Relaxed structures from a DFT study of these cases:
- atomic P on the Si-terminated IrSi(011) surface; axes b < a < c, 1.3 P atoms/nm²
- subsurface interstitial P under the Si-terminated IrSi(011) surface; axes b < a < c, 1.3 P atoms/nm²
- inward diffusion of P at the Si-terminated IrSi(011) surface; axes b < a < c, 1.3 P atoms/nm²
- outward diffusion of P at the Si-terminated IrSi(011) surface; axes b < a < c, 1.3 P atoms/nm²
- the transition state for diffusion of P into the Si-terminated IrSi(011) surface; axes b < a < c, 1.3 P atoms/nm²

They can include metastable forms, forms that only their symmetry keeps from distorting, and reference structures, such as a clean host or a free molecule. Many lattices were held, and may come from another functional. Learned potentials proposed many of the starting structures, and made any amorphous part.

A slab (32 Ir, 1 P and 32 Si atoms), relaxed in rev-vdW-DF2 with the first 20 atoms held:
65
Lattice="9.0045 0 0 -2.1388 8.7468 0 0 0 24.1" pbc="T T F"
Si 1.628 0.965 5.5
Si 7.384 2.563 5.5
Si 5.061 5.339 5.5
Si 1.812 6.936 5.5
Ir 3.87 0.513 6.288
Ir 8.356 0.492 6.288
Ir 2.784 4.865 6.288
Ir 7.303 4.887 6.288
Ir 0.675 2.987 6.55
Ir 5.194 3.008 6.55
Ir -0.377 7.381 6.55
Ir 4.108 7.36 6.55
Si 6.166 0.937 7.338
Si 2.918 2.535 7.338
Si 0.594 5.311 7.338
Si 6.351 6.908 7.338
Si 2.835 0.018 8.418
Si 8.591 1.615 8.418
Si 6.268 4.391 8.418
Si 3.02 5.989 8.418
Ir -0.479 3.93 9.238
Ir 4 3.91 9.232
Ir -1.569 8.282 9.239
Ir 2.953 8.304 9.235
Ir 0.834 6.439 9.445
Ir 1.89 2.03 9.471
Ir 6.413 2.063 9.468
Ir 5.317 6.402 9.458
Si 4.144 1.595 10.245
Si 1.8 4.358 10.242
Si -1.437 5.957 10.238
Si 5.236 8.723 10.241
Si 0.753 0.706 11.337
Si 7.448 3.468 11.342
Si 4.199 5.052 11.34
Si 1.864 7.83 11.326
Ir -0.416 7.379 12.107
Ir 4.113 7.378 12.125
Ir 0.69 3.019 12.156
Ir 5.175 3 12.179
Ir 3.063 1.112 12.328
Ir 7.568 1.147 12.336
Ir 2 5.512 12.333
Ir 6.49 5.491 12.325
Si 5.3 0.66 13.109
Si 2.964 3.446 13.142
Si -0.279 5.066 13.146
Si 6.38 7.795 13.108
Si -0.418 2.495 14.285
Si 5.395 4.15 14.329
Si 3.031 6.879 14.29
Si -0.164 8.52 14.273
Ir 6.32 1.997 14.92
Ir 1.89 2.113 14.909
Ir 0.767 6.375 14.97
Ir 5.342 6.466 14.952
Ir 8.752 0.217 15.129
Ir 4.193 0.211 15.162
Ir 7.646 4.544 15.193
Ir 3.174 4.618 15.2
Si 0.88 4.087 15.83
Si -1.412 6.906 15.814
Si 4.049 2.55 15.915
Si 4.353 8.422 15.87
P 5.46 1.296 17.152

A slab (32 Ir, 1 P and 32 Si atoms), relaxed in rev-vdW-DF2 with the first 20 atoms held:
65
Lattice="9.0045 0 0 -2.1388 8.7468 0 0 0 24.1" pbc="T T F"
Si 1.628 0.965 5.5
Si 7.384 2.563 5.5
Si 5.061 5.339 5.5
Si 1.812 6.936 5.5
Ir 3.87 0.513 6.288
Ir 8.356 0.492 6.288
Ir 2.784 4.865 6.288
Ir 7.303 4.887 6.288
Ir 0.675 2.987 6.55
Ir 5.194 3.008 6.55
Ir -0.377 7.381 6.55
Ir 4.108 7.36 6.55
Si 6.166 0.937 7.338
Si 2.918 2.535 7.338
Si 0.594 5.311 7.338
Si 6.351 6.908 7.338
Si 2.835 0.018 8.418
Si 8.591 1.615 8.418
Si 6.268 4.391 8.418
Si 3.02 5.989 8.418
Ir -0.492 3.933 9.198
Ir 4.009 3.922 9.241
Ir -1.565 8.288 9.242
Ir 2.94 8.314 9.199
Ir 6.42 2.05 9.449
Ir 0.849 6.422 9.44
Ir 1.89 2.049 9.466
Ir 5.312 6.424 9.468
Si 4.151 1.581 10.246
Si -1.433 5.932 10.236
Si 1.801 4.36 10.292
Si 5.227 8.729 10.302
Si 0.824 0.68 11.341
Si 1.992 7.782 11.339
Si 7.573 3.401 11.352
Si 4.276 5.041 11.354
Ir -0.336 7.335 12.032
Ir 5.262 2.953 12.118
Ir 0.787 2.938 12.245
Ir 4.186 7.321 12.275
Ir 3.154 1.07 12.375
Ir 7.664 1.053 12.44
Ir 6.615 5.431 12.369
Ir 2.079 5.452 12.421
Si 3.098 3.394 13.162
Si -0.18 5.002 13.239
Si 6.519 7.738 13.192
Si 5.356 0.624 13.262
Si 0.116 8.301 14.162
Si 5.627 4.023 14.286
Si -0.228 2.337 14.35
Si 3.188 6.757 14.419
Ir 5.531 6.382 15.027
Ir 6.532 1.784 15.098
Ir 2.056 1.968 15.115
Ir 0.967 6.204 15.158
Ir 3.397 4.442 15.258
Ir 7.818 4.356 15.313
Ir 0.08 0.061 15.374
Ir 4.294 0.059 15.509
Si 4.433 2.461 15.899
Si 1.087 3.952 15.933
Si -1.227 6.658 15.882
Si 4.536 8.322 15.953
P 2.15 0.277 16.71

A slab (32 Ir, 1 P and 32 Si atoms), relaxed in rev-vdW-DF2 with the first 20 atoms held:
65
Lattice="9.0045 0 0 -2.1388 8.7468 0 0 0 24.1" pbc="T T F"
Si 1.628 0.965 5.5
Si 7.384 2.563 5.5
Si 5.061 5.339 5.5
Si 1.812 6.936 5.5
Ir 3.87 0.513 6.288
Ir 8.356 0.492 6.288
Ir 2.784 4.865 6.288
Ir 7.303 4.887 6.288
Ir 0.675 2.987 6.55
Ir 5.194 3.008 6.55
Ir -0.377 7.381 6.55
Ir 4.108 7.36 6.55
Si 6.166 0.937 7.338
Si 2.918 2.535 7.338
Si 0.594 5.311 7.338
Si 6.351 6.908 7.338
Si 2.835 0.018 8.418
Si 8.591 1.615 8.418
Si 6.268 4.391 8.418
Si 3.02 5.989 8.418
Ir -0.482 3.928 9.237
Ir 4.004 3.908 9.245
Ir -1.565 8.277 9.239
Ir 2.947 8.305 9.251
Ir 1.888 2.035 9.469
Ir 6.413 2.058 9.466
Ir 0.84 6.429 9.453
Ir 5.317 6.401 9.455
Si 1.798 4.353 10.245
Si -1.435 5.954 10.228
Si 5.239 8.719 10.231
Si 4.133 1.589 10.252
Si 0.762 0.723 11.33
Si 7.454 3.475 11.345
Si 4.185 5.07 11.34
Si 1.855 7.838 11.343
Ir 5.164 2.998 12.136
Ir -0.43 7.382 12.084
Ir 4.114 7.391 12.112
Ir 0.69 3.023 12.177
Ir 7.574 1.155 12.308
Ir 1.988 5.526 12.332
Ir 6.484 5.499 12.315
Ir 3.047 1.112 12.373
Si 5.325 0.692 13.11
Si 2.975 3.453 13.149
Si 6.38 7.818 13.123
Si -0.29 5.068 13.162
Si -0.163 8.483 14.244
Si -0.386 2.472 14.303
Si 5.428 4.158 14.277
Si 3.037 6.874 14.288
Ir 6.333 2.004 14.938
Ir 5.347 6.48 14.947
Ir 1.9 2.088 15.006
Ir 0.771 6.354 14.987
Ir 4.2 0.178 15.17
Ir 8.777 0.198 15.186
Ir 7.663 4.519 15.223
Ir 3.224 4.591 15.18
Si 0.93 4.108 15.816
Si -1.41 6.877 15.823
Si 4.323 8.491 15.824
Si 4.352 2.688 16.113
P 2.928 1.195 16.957

A slab (32 Ir, 1 P and 32 Si atoms), relaxed in rev-vdW-DF2 with the first 20 atoms held:
65
Lattice="9.0045 0 0 -2.1388 8.7468 0 0 0 24.1" pbc="T T F"
Si 1.628 0.965 5.5
Si 7.384 2.563 5.5
Si 5.061 5.339 5.5
Si 1.812 6.936 5.5
Ir 3.87 0.513 6.288
Ir 8.356 0.492 6.288
Ir 2.784 4.865 6.288
Ir 7.303 4.887 6.288
Ir 0.675 2.987 6.55
Ir 5.194 3.008 6.55
Ir -0.377 7.381 6.55
Ir 4.108 7.36 6.55
Si 6.166 0.937 7.338
Si 2.918 2.535 7.338
Si 0.594 5.311 7.338
Si 6.351 6.908 7.338
Si 2.835 0.018 8.418
Si 8.591 1.615 8.418
Si 6.268 4.391 8.418
Si 3.02 5.989 8.418
Ir -0.472 3.933 9.227
Ir -1.558 8.287 9.239
Ir 2.967 8.304 9.216
Ir 3.993 3.936 9.265
Ir 6.411 2.062 9.441
Ir 0.827 6.446 9.411
Ir 1.905 2.051 9.475
Ir 5.332 6.408 9.459
Si 4.156 1.581 10.212
Si -1.438 5.938 10.207
Si 1.803 4.418 10.335
Si 5.246 8.738 10.261
Si 0.784 0.69 11.319
Si 7.462 3.42 11.319
Si 1.913 7.763 11.31
Si 4.198 5.035 11.38
Ir -0.359 7.323 12.021
Ir 0.696 3.007 12.118
Ir 5.213 2.964 12.131
Ir 4.118 7.364 12.095
Ir 3.089 1.089 12.314
Ir 6.492 5.49 12.329
Ir 7.641 1.076 12.393
Ir 2.056 5.449 12.667
Si -0.31 4.996 13.125
Si 5.362 0.671 13.222
Si 3.006 3.282 13.252
Si 6.452 7.759 13.257
Si 0.073 8.385 14.082
Si -0.019 2.378 14.337
Si 5.773 3.995 14.297
Si 3.389 6.838 14.309
Ir 6.737 1.933 15.122
P 1.324 5.553 15.102
Ir 5.594 6.25 15.107
Ir 2.235 1.808 15.206
Ir 3.399 4.425 15.258
Ir 0.099 0.035 15.358
Ir 4.595 0.049 15.408
Ir -0.848 4.571 15.407
Si 4.522 2.436 15.914
Si 4.68 8.363 15.931
Ir 0.352 7.299 16.035
Si 1.142 3.486 16.456
Si 7.224 6.608 16.67

A slab (32 Ir, 1 P and 32 Si atoms), relaxed in rev-vdW-DF2 with the first 20 atoms held:
65
Lattice="9.0045 0 0 -2.1388 8.7468 0 0 0 24.1" pbc="T T F"
Si 1.628 0.965 5.5
Si 7.384 2.563 5.5
Si 5.061 5.339 5.5
Si 1.812 6.936 5.5
Ir 3.87 0.513 6.288
Ir 8.356 0.492 6.288
Ir 2.784 4.865 6.288
Ir 7.303 4.887 6.288
Ir 0.675 2.987 6.55
Ir 5.194 3.008 6.55
Ir -0.377 7.381 6.55
Ir 4.108 7.36 6.55
Si 6.166 0.937 7.338
Si 2.918 2.535 7.338
Si 0.594 5.311 7.338
Si 6.351 6.908 7.338
Si 2.835 0.018 8.418
Si 8.591 1.615 8.418
Si 6.268 4.391 8.418
Si 3.02 5.989 8.418
Ir -0.491 3.933 9.18
Ir 3.996 3.927 9.173
Ir 2.944 8.327 9.181
Ir -1.546 8.298 9.311
Ir 0.865 6.426 9.449
Ir 1.893 2.054 9.474
Ir 6.396 2.06 9.451
Ir 5.34 6.417 9.478
Si -1.397 5.939 10.24
Si 4.139 1.6 10.319
Si 1.774 4.324 10.292
Si 5.223 8.742 10.362
Si 7.583 3.288 11.288
Si 4.414 4.888 11.297
Si 2.048 7.791 11.322
Si 0.842 0.731 11.384
Ir -0.342 7.375 12.016
Ir 5.364 2.87 12.278
Ir 6.538 5.435 12.299
Ir 4.214 7.267 12.252
Ir 0.755 2.909 12.368
Ir 2.309 5.297 12.375
Ir 3.236 1.018 12.469
Ir 7.717 0.983 12.548
Si 5.44 0.538 13.329
Si 3.153 3.294 13.318
Si 6.517 7.656 13.273
Si -0.75 4.405 13.458
P 0.599 6.049 13.591
Si 5.675 3.924 14.478
Si 3.354 6.65 14.478
Si 0.127 8.385 14.461
Si -0.105 2.243 14.605
Ir 2.212 1.926 15.183
Ir 5.67 6.224 15.168
Ir 6.607 1.773 15.253
Ir -2.085 8.71 15.348
Ir 3.459 4.413 15.395
Ir 2.358 8.687 15.43
Ir 7.889 4.262 15.719
Ir 1.07 6.246 15.728
Si 4.437 2.31 16.041
Si 4.623 8.232 16.005
Si 1.203 3.85 16.164
Si -1.196 6.681 16.188

A slab (32 Ir, 1 P and 32 Si atoms), relaxed in rev-vdW-DF2 with the first 20 atoms held:
65
Lattice="9.0045 0 0 -2.1388 8.7468 0 0 0 24.1" pbc="T T F"
Si 1.628 0.965 5.5
Si 7.384 2.563 5.5
Si 5.061 5.339 5.5
Si 1.812 6.936 5.5
Ir 3.87 0.513 6.288
Ir 8.356 0.492 6.288
Ir 2.784 4.865 6.288
Ir 7.303 4.887 6.288
Ir 0.675 2.987 6.55
Ir 5.194 3.008 6.55
Ir -0.377 7.381 6.55
Ir 4.108 7.36 6.55
Si 6.166 0.937 7.338
Si 2.918 2.535 7.338
Si 0.594 5.311 7.338
Si 6.351 6.908 7.338
Si 2.835 0.018 8.418
Si 8.591 1.615 8.418
Si 6.268 4.391 8.418
Si 3.02 5.989 8.418
Ir -0.469 3.924 9.213
Ir 4.008 3.933 9.216
Ir -1.588 8.307 9.205
Ir 2.945 8.302 9.212
Ir 1.925 2.028 9.441
Ir 0.818 6.445 9.435
Ir 6.384 2.062 9.465
Ir 5.345 6.404 9.476
Si 4.143 1.579 10.286
Si 1.847 4.385 10.268
Si -1.422 5.965 10.281
Si 5.223 8.718 10.313
Si 0.884 0.531 11.345
Si 7.516 3.363 11.291
Si 2.003 7.674 11.331
Si 4.334 4.89 11.376
Ir 0.757 2.897 11.991
Ir 4.227 7.229 12.236
Ir 5.366 2.818 12.345
Ir -0.236 7.252 12.259
Ir 3.158 1.027 12.397
Ir 6.618 5.381 12.43
Ir 7.697 0.977 12.544
Ir 2.184 5.312 12.464
Si -0.107 4.908 13.134
Si 5.28 0.362 13.241
Si 3.013 3.232 13.336
Si 6.539 7.646 13.284
Si 0.223 2.291 14.201
P 6.865 2.258 14.325
Si 5.468 4.18 14.318
Si 3.271 6.668 14.439
Si 0.13 8.362 14.422
Ir 0.945 6.136 15.069
Ir 7.857 4.243 15.181
Ir 5.621 6.321 15.22
Ir -0.009 0.091 15.295
Ir 2.225 1.86 15.351
Ir 3.411 4.396 15.388
Ir 2.357 8.705 15.419
Si -1.165 6.722 15.941
Si 1.078 3.879 16.004
Si 4.534 8.124 16.185
Si 4.315 2.36 16.329
Ir 6.507 1.671 16.389

A slab (32 Ir, 1 P and 32 Si atoms), relaxed in rev-vdW-DF2 with the first 20 atoms held:
65
Lattice="9.0045 0 0 -2.1388 8.7468 0 0 0 24.1" pbc="T T F"
Si 1.628 0.965 5.5
Si 7.384 2.563 5.5
Si 5.061 5.339 5.5
Si 1.812 6.936 5.5
Ir 3.87 0.513 6.288
Ir 8.356 0.492 6.288
Ir 2.784 4.865 6.288
Ir 7.303 4.887 6.288
Ir 0.675 2.987 6.55
Ir 5.194 3.008 6.55
Ir -0.377 7.381 6.55
Ir 4.108 7.36 6.55
Si 6.166 0.937 7.338
Si 2.918 2.535 7.338
Si 0.594 5.311 7.338
Si 6.351 6.908 7.338
Si 2.835 0.018 8.418
Si 8.591 1.615 8.418
Si 6.268 4.391 8.418
Si 3.02 5.989 8.418
Ir 4.006 3.891 9.211
Ir -1.569 8.27 9.225
Ir 2.948 8.292 9.24
Ir -0.513 3.933 9.264
Ir 1.883 2.029 9.441
Ir 5.302 6.411 9.413
Ir 6.409 2.045 9.462
Ir 0.824 6.409 9.474
Si 1.814 4.334 10.212
Si 5.257 8.731 10.208
Si 4.126 1.575 10.265
Si 7.505 5.945 10.335
Si 0.816 0.684 11.318
Si 4.284 5.036 11.308
Si 1.884 7.818 11.32
Si 7.479 3.47 11.38
Ir 4.173 7.347 12.026
Ir 0.727 2.972 12.136
Ir 5.199 2.996 12.105
Ir -0.39 7.356 12.116
Ir 7.578 1.133 12.329
Ir 2.041 5.483 12.311
Ir 3.142 1.063 12.398
Ir 6.568 5.453 12.669
Si 6.446 7.86 13.124
Si 2.989 3.377 13.222
Si -0.108 5.043 13.249
Si 5.369 0.623 13.258
Si 3.254 6.666 14.094
Si -0.147 2.187 14.299
Si 5.531 3.838 14.316
Si 0.054 8.202 14.334
Ir 2.09 1.749 15.117
Ir 6.623 1.828 15.104
P 6.308 6.148 15.101
Ir 1.138 6.141 15.193
Ir 7.879 4.389 15.256
Ir 3.408 4.28 15.407
Ir 6.734 8.491 15.406
Ir 2.358 8.636 15.357
Si 4.355 2.213 15.924
Si 1.074 3.777 15.918
Ir 4.387 6.672 16.045
Si -0.737 6.819 16.462
Si 6.669 0.162 16.668

A slab (32 Ir, 1 P and 32 Si atoms), relaxed in rev-vdW-DF2 with the first 20 atoms held:
65
Lattice="9.0045 0 0 -2.1388 8.7468 0 0 0 24.1" pbc="T T F"
Si 1.628 0.965 5.5
Si 7.384 2.563 5.5
Si 5.061 5.339 5.5
Si 1.812 6.936 5.5
Ir 3.87 0.513 6.288
Ir 8.356 0.492 6.288
Ir 2.784 4.865 6.288
Ir 7.303 4.887 6.288
Ir 0.675 2.987 6.55
Ir 5.194 3.008 6.55
Ir -0.377 7.381 6.55
Ir 4.108 7.36 6.55
Si 6.166 0.937 7.338
Si 2.918 2.535 7.338
Si 0.594 5.311 7.338
Si 6.351 6.908 7.338
Si 2.835 0.018 8.418
Si 8.591 1.615 8.418
Si 6.268 4.391 8.418
Si 3.02 5.989 8.418
Ir -0.495 3.924 9.232
Ir 3.985 3.924 9.199
Ir -1.569 8.293 9.198
Ir 2.949 8.294 9.237
Ir 5.338 6.395 9.44
Ir 1.901 2.034 9.458
Ir 6.394 2.058 9.465
Ir 0.818 6.424 9.453
Si 5.269 8.726 10.241
Si 4.134 1.588 10.308
Si 1.812 4.36 10.29
Si -1.442 5.954 10.295
Si 0.885 0.588 11.345
Si 4.321 4.925 11.339
Si 1.919 7.744 11.324
Si 7.543 3.388 11.361
Ir 4.192 7.295 12.03
Ir 0.788 2.92 12.175
Ir -0.295 7.271 12.208
Ir 5.308 2.906 12.277
Ir 7.708 1.011 12.376
Ir 6.584 5.42 12.441
Ir 3.198 0.998 12.455
Ir 2.13 5.392 12.473
Si 5.462 0.583 13.152
Si -0.171 4.935 13.211
Si 6.494 7.715 13.247
Si 3.08 3.319 13.253
P 3.357 6.687 14.161
Si -0.185 2.294 14.329
Si 5.62 4.021 14.42
Si 0.038 8.335 14.36
Ir 6.523 1.835 15.037
Ir 2.175 1.927 15.104
Ir 0.993 6.239 15.206
Ir 5.525 6.315 15.185
Ir 2.323 8.663 15.227
Ir 8.988 0.06 15.328
Ir 7.88 4.381 15.303
Ir 3.384 4.478 15.424
Si 4.379 2.32 15.93
Si 1.073 3.846 15.891
Si -1.202 6.72 15.959
Si 4.602 8.392 16.025
Si 2.907 6.602 16.714

A slab (32 Ir, 1 P and 32 Si atoms), relaxed in rev-vdW-DF2 with the first 20 atoms held:
65
Lattice="9.0045 0 0 -2.1388 8.7468 0 0 0 24.1" pbc="T T F"
Si 1.628 0.965 5.5
Si 7.384 2.563 5.5
Si 5.061 5.339 5.5
Si 1.812 6.936 5.5
Ir 3.87 0.513 6.288
Ir 8.356 0.492 6.288
Ir 2.784 4.865 6.288
Ir 7.303 4.887 6.288
Ir 0.675 2.987 6.55
Ir 5.194 3.008 6.55
Ir -0.377 7.381 6.55
Ir 4.108 7.36 6.55
Si 6.166 0.937 7.338
Si 2.918 2.535 7.338
Si 0.594 5.311 7.338
Si 6.351 6.908 7.338
Si 2.835 0.018 8.418
Si 8.591 1.615 8.418
Si 6.268 4.391 8.418
Si 3.02 5.989 8.418
Ir 3.968 3.889 9.096
Ir -1.563 8.275 9.24
Ir -0.536 3.919 9.272
Ir 5.243 6.48 9.326
Ir 2.937 8.293 9.26
Ir 1.873 2.025 9.458
Ir 6.357 2.08 9.453
Ir 0.847 6.405 9.459
Si 7.389 0.058 10.283
Si 4.124 1.516 10.301
Si 1.714 4.341 10.316
Si -1.402 5.943 10.387
Si 0.933 0.492 11.393
Si 7.627 3.258 11.415
Si 4.021 4.242 11.367
P 5.127 6.11 11.526
Si 2.155 7.676 11.478
Ir 0.816 2.797 12.209
Ir -0.153 7.238 12.262
Ir 3.228 1.019 12.44
Ir 5.48 2.814 12.406
Ir 7.778 0.815 12.514
Ir 2.232 5.255 12.537
Ir 6.849 5.248 12.736
Ir 4.047 7.306 13.047
Si 5.398 0.708 13.385
Si 0.107 4.849 13.417
Si 6.68 7.622 13.44
Si 3.066 3.177 13.543
Si 0.054 2.126 14.42
Si 0.254 8.086 14.491
Si 5.734 3.81 14.589
Si 3.381 6.32 15.038
Ir 6.749 1.667 15.195
Ir 2.311 1.642 15.35
Ir 5.755 6.116 15.311
Ir -1.003 4.172 15.374
Ir 1.122 5.951 15.419
Ir 2.491 8.524 15.389
Ir -1.937 8.623 15.511
Ir 3.566 4.096 15.679
Si 4.781 8.175 16.028
Si 1.21 3.624 16.124
Si -1.032 6.517 16.137
Si 4.596 2.045 16.16

A slab (32 Ir, 1 P and 32 Si atoms), relaxed in rev-vdW-DF2 with the first 20 atoms held:
65
Lattice="9.0045 0 0 -2.1388 8.7468 0 0 0 24.1" pbc="T T F"
Si 1.628 0.965 5.5
Si 7.384 2.563 5.5
Si 5.061 5.339 5.5
Si 1.812 6.936 5.5
Ir 3.87 0.513 6.288
Ir 8.356 0.492 6.288
Ir 2.784 4.865 6.288
Ir 7.303 4.887 6.288
Ir 0.675 2.987 6.55
Ir 5.194 3.008 6.55
Ir -0.377 7.381 6.55
Ir 4.108 7.36 6.55
Si 6.166 0.937 7.338
Si 2.918 2.535 7.338
Si 0.594 5.311 7.338
Si 6.351 6.908 7.338
Si 2.835 0.018 8.418
Si 8.591 1.615 8.418
Si 6.268 4.391 8.418
Si 3.02 5.989 8.418
Ir -1.562 8.313 9.16
Ir -0.463 3.912 9.258
Ir 4.012 3.933 9.264
Ir 2.928 8.29 9.261
Ir 1.918 2.04 9.518
Ir 6.34 2.067 9.453
Ir 0.811 6.436 9.461
Ir 5.39 6.399 9.504
Si 1.983 4.541 10.35
Si 5.25 8.737 10.311
Si 4.145 1.565 10.41
Si -1.385 6.075 10.395
P 0.342 2.615 11.111
Si 7.231 3.515 11.243
Si 1.092 0.258 11.372
Si 2.102 7.689 11.442
Si 4.422 4.905 11.459
Ir 4.367 7.301 12.255
Ir 7.993 1.052 12.396
Ir 5.411 2.818 12.487
Ir 6.701 5.412 12.525
Ir -0.078 7.173 12.465
Ir 3.315 0.969 12.578
Ir 2.302 5.34 12.566
Ir 1.075 2.948 13.115
Si 5.614 0.496 13.34
Si 6.645 7.724 13.44
Si 3.355 3.365 13.533
Si -0.112 4.957 13.494
Si 3.502 6.64 14.478
Si 5.88 3.954 14.603
Si 0.236 8.336 14.59
Si 0.001 2.214 15.064
Ir 6.73 1.755 15.168
Ir 1.203 6.173 15.206
Ir 5.799 6.235 15.29
Ir 2.387 1.876 15.372
Ir 2.488 8.691 15.429
Ir -0.938 4.339 15.63
Ir 3.678 4.413 15.601
Ir -1.965 8.696 15.602
Si 4.623 2.271 16.14
Si 1.398 3.961 16.146
Si -0.951 6.658 16.149
Si 4.709 8.208 16.059

A slab (32 Ir, 1 P and 32 Si atoms), relaxed in rev-vdW-DF2 with the first 20 atoms held:
65
Lattice="9.0045 0 0 -2.1388 8.7468 0 0 0 24.1" pbc="T T F"
Si 1.628 0.965 5.5
Si 7.384 2.563 5.5
Si 5.061 5.339 5.5
Si 1.812 6.936 5.5
Ir 3.87 0.513 6.288
Ir 8.356 0.492 6.288
Ir 2.784 4.865 6.288
Ir 7.303 4.887 6.288
Ir 0.675 2.987 6.55
Ir 5.194 3.008 6.55
Ir -0.377 7.381 6.55
Ir 4.108 7.36 6.55
Si 6.166 0.937 7.338
Si 2.918 2.535 7.338
Si 0.594 5.311 7.338
Si 6.351 6.908 7.338
Si 2.835 0.018 8.418
Si 8.591 1.615 8.418
Si 6.268 4.391 8.418
Si 3.02 5.989 8.418
Ir -0.439 3.851 9.202
Ir 3.994 3.97 9.227
Ir 2.93 8.276 9.246
Ir 1.9 2.077 9.433
Ir 6.298 2.145 9.4
Ir -1.584 8.321 9.35
Ir 0.793 6.447 9.481
Ir 5.415 6.407 9.499
Si 7.21 0.161 10.196
Si -1.358 5.692 10.235
Si 1.838 4.386 10.346
Si 4.122 1.602 10.384
Si 1.393 0.725 11.379
Si 7.77 3.237 11.43
Si 4.414 4.762 11.433
Si 2.121 7.649 11.428
P 6.608 7.56 11.434
Ir 4.351 7.117 12.24
Ir 0.925 2.802 12.386
Ir 5.573 2.839 12.392
Ir -0.153 7.287 12.398
Ir 7.909 0.766 12.475
Ir 2.256 5.278 12.518
Ir 6.809 5.384 12.469
Ir 3.456 0.968 12.619
Si 5.675 0.443 13.316
Si 3.291 3.283 13.387
Si 0.006 4.88 13.385
Si 6.757 7.655 13.785
Si 5.901 3.929 14.539
Si 3.544 6.591 14.496
Si 0.078 2.215 14.557
Si 0.281 8.28 14.597
Ir 6.821 1.731 15.124
Ir 1.242 6.126 15.211
Ir 2.392 1.851 15.264
Ir 5.839 6.207 15.385
Ir 2.553 8.651 15.383
Ir -0.885 4.29 15.484
Ir 3.673 4.359 15.463
Ir 0.25 0.022 15.73
Si 4.649 2.248 16.001
Si 1.381 3.85 16.035
Si 4.774 8.233 16.104
Si -0.891 6.617 16.185

A slab (32 Ir, 1 P and 32 Si atoms), relaxed in rev-vdW-DF2 with the first 20 atoms held:
65
Lattice="9.0045 0 0 -2.1388 8.7468 0 0 0 24.1" pbc="T T F"
Si 1.628 0.965 5.5
Si 7.384 2.563 5.5
Si 5.061 5.339 5.5
Si 1.812 6.936 5.5
Ir 3.87 0.513 6.288
Ir 8.356 0.492 6.288
Ir 2.784 4.865 6.288
Ir 7.303 4.887 6.288
Ir 0.675 2.987 6.55
Ir 5.194 3.008 6.55
Ir -0.377 7.381 6.55
Ir 4.108 7.36 6.55
Si 6.166 0.937 7.338
Si 2.918 2.535 7.338
Si 0.594 5.311 7.338
Si 6.351 6.908 7.338
Si 2.835 0.018 8.418
Si 8.591 1.615 8.418
Si 6.268 4.391 8.418
Si 3.02 5.989 8.418
Ir -0.523 3.958 9.2
Ir 2.892 8.311 9.192
Ir 4.043 3.917 9.258
Ir -1.524 8.33 9.307
Ir 1.928 2.061 9.462
Ir 0.836 6.396 9.501
Ir 5.364 6.4 9.453
Ir 6.517 1.964 9.616
Si 4.159 1.577 10.443
Si 1.836 4.342 10.356
Si -1.444 5.953 10.409
P 8.477 1.106 10.746
Si 4.645 8.271 10.711
Si 1.627 0.288 11.319
Si 7.565 3.452 11.369
Si 4.376 4.709 11.487
Si 2.14 7.46 11.476
Ir 0.687 2.563 12.147
Ir 5.418 2.733 12.357
Ir -0.062 7.032 12.472
Ir 2.161 5.022 12.58
Ir 6.72 5.246 12.576
Ir 4.277 6.899 12.564
Ir 3.395 0.833 12.682
Ir 7.686 0.667 12.818
Si -0.092 4.653 13.384
Si 6.702 7.466 13.43
Si 3.174 3.093 13.473
Si 5.498 0.277 13.583
Si -0.025 2.061 14.519
Si 5.711 3.698 14.564
Si 0.196 8.113 14.642
Si 3.311 6.414 14.722
Ir 1.057 5.918 15.242
Ir 5.665 6.031 15.237
Ir 6.683 1.562 15.348
Ir 2.246 1.66 15.346
Ir 7.957 4.079 15.457
Ir -2.046 8.549 15.495
Ir 3.506 4.152 15.562
Ir 2.393 8.481 15.633
Si 1.198 3.651 16.101
Si -1.116 6.431 16.084
Si 4.506 2.096 16.168
Si 4.683 8.017 16.153

A slab (32 Ir, 1 P and 32 Si atoms), relaxed in rev-vdW-DF2 with the first 20 atoms held:
65
Lattice="9.0045 0 0 -2.1388 8.7468 0 0 0 24.1" pbc="T T F"
Si 1.628 0.965 5.5
Si 7.384 2.563 5.5
Si 5.061 5.339 5.5
Si 1.812 6.936 5.5
Ir 3.87 0.513 6.288
Ir 8.356 0.492 6.288
Ir 2.784 4.865 6.288
Ir 7.303 4.887 6.288
Ir 0.675 2.987 6.55
Ir 5.194 3.008 6.55
Ir -0.377 7.381 6.55
Ir 4.108 7.36 6.55
Si 6.166 0.937 7.338
Si 2.918 2.535 7.338
Si 0.594 5.311 7.338
Si 6.351 6.908 7.338
Si 2.835 0.018 8.418
Si 8.591 1.615 8.418
Si 6.268 4.391 8.418
Si 3.02 5.989 8.418
Ir -0.485 3.93 9.225
Ir 3.981 3.935 9.228
Ir -1.565 8.303 9.216
Ir 2.97 8.296 9.23
Ir 6.395 2.073 9.434
Ir 0.812 6.439 9.442
Ir 5.348 6.403 9.429
Ir 1.908 2.04 9.473
Si 7.422 0.02 10.25
Si 4.149 1.581 10.26
Si 1.789 4.376 10.34
Si -1.442 5.941 10.27
Si 7.548 3.347 11.343
Si 1.915 7.725 11.312
Si 0.867 0.584 11.35
Si 4.277 4.952 11.351
Ir 4.178 7.307 11.956
Ir 0.773 2.899 12.201
Ir 5.289 2.918 12.212
Ir -0.298 7.255 12.188
Ir 3.169 1.024 12.392
Ir 7.719 0.986 12.445
Ir 6.578 5.415 12.403
Ir 2.071 5.41 12.612
Si 5.438 0.574 13.149
Si 3.072 3.28 13.272
Si -0.269 4.821 13.271
Si 6.51 7.662 13.289
Si 3.785 6.684 14.15
Si 0.063 8.387 14.27
Si -0.103 2.257 14.398
Si 5.729 3.959 14.387
P 1.614 6.461 14.747
Ir 6.595 1.763 15.11
Ir 2.245 1.856 15.176
Ir 2.398 8.632 15.235
Ir 3.426 4.459 15.287
Ir 5.721 6.196 15.324
Ir 7.955 4.277 15.426
Ir -2.025 8.703 15.37
Si 4.442 2.352 15.914
Si 4.64 8.251 15.982
Si 1.103 3.577 16.226
Si -1.217 6.646 16.356
Ir 0.895 5.816 16.68
